TiSnPtS4Se2 in Cm by MS-PBEl (remark: doubtful: it includes the strain energy of another functional's geometry) -> formation energy referenced to the Cm phases of Sn2PtS4Se2 and Ti2PtS4Se2 14.56 meV/atom